Computed values

1. Fe$_{0.25}$Co$_{0.75}$Si [P2$_1$3], random solid solution: DFT-r2SCAN ΔE$_f$ -0.43 eV atom⁻¹
2. Mo$_{0.881}$Cr$_{0.119}$Si$_2$ [P6$_2$22], random solid solution: DFT-r2SCAN ΔE$_f$ -0.41 eV atom⁻¹
3. ZnCdS (Zn fraction 0.364) [F$\bar{4}$3m], random solid solution: DFT-r2SCAN ΔE$_f$ -0.86 eV atom⁻¹
4. Y$_{0.5}$Sc$_{0.5}$Ni$_4$As$_2$ [P4$_2$/mnm], random solid solution: DFT-r2SCAN ΔE$_f$ -0.63 eV atom⁻¹
5. Cr$_{0.25}$Ni$_{0.75}$B [Cmcm], random solid solution: DFT-r2SCAN ΔE$_f$ -0.26 eV atom⁻¹
6. Mg3MnCl8 [R-3m]: r2SCAN+U+rVV10 ΔE$_f$ -2.02 eV atom⁻¹
7. silver cobalt fluoride Ag$_6$CoF$_{12}$ [P$\bar{1}$]: r2SCAN+U ΔE$_f$ -1.47 eV atom⁻¹
8. (Cr$_{0.25}$Nb$_{0.75}$)$_2$B$_3$ [Cmcm], random solid solution: DFT-r2SCAN ΔE$_f$ -0.67 eV atom⁻¹
9. Cr3AsN [I4/mcm]: DFT-r2SCAN ΔE$_f$ -0.37 eV atom⁻¹
10. V0.233Nb0.767B [Cmcm], random alloy: DFT-r2SCAN ΔE$_f$ -0.82 eV atom⁻¹
11. strontium nickel fluoride SrNiF$_6$ [R$\bar{3}$m]: r2SCAN+U ΔE$_f$ -2.65 eV atom⁻¹
12. Mg0.375Zn0.625SiP2 [I-42d], random alloy: DFT-r2SCAN ΔE$_f$ -0.44 eV atom⁻¹